Crystal, Space group, Functional, Remark, Energy of mixing from K2ThI6 and K2ThBr6 in the P-31m structure [meV/atom]
ThK₂I₂Br₄, C2/m, rVV10, doubtful: the cell and its end members may not have kept one structure, 0.873